Formula; Symmetry; System; Theory; Result
Y₃MgBa₃Se₈; R3̄m; -; r2SCAN meta-GGA; "lattice constant a 8.384 Å; lattice constant c 22.39 Å"
Ga₂InAs₂Sb; I4̄m2; (1 0 0) slab, 8.4 Å thick film; HSE12; electron affinity 3.71 eV
Li2HgBr4; P-42m; In substituting for Hg, 1 in 4; r2SCAN meta-GGA; "net spin moment of the cell 1 μB; largest spin moment on one atom 0.311 μB"
NiBa₂O₄; Fmmm; -; PET-OMat-S (machine-learned potential); volume 15.5 Å³/atom